Q: What does r2SCAN+U give for Ni$_{16}$Si$_{7}$PoO$_{32}$ in No. 215?
A: The average volume per atom is 9.7 Å³ per atom.